HSE gives AlIn₂P₃ (space group Imm2, orthorhombic) a computed least direct gap of 2.18 eV and a computed band gap with spin-orbit coupling of 2.17 eV.

r²SCAN+rVV10 gives the ZrN(100)/NiTe₂(0001) interface a work of separation of 1.47 J/m², a shortest distance across of 2.99 Å and a contact potential of -2.46 eV.

r²SCAN+rVV10 predicts that Fm-3m TiC(100) on I41/a HfGeO4(001) (remark: this method failed a lab check: work of separation) has a work of separation of 1.01 J/m².

r²SCAN+rVV10 gives Re(0001) deposited on MgO(001) a spacing of 2.66 Å.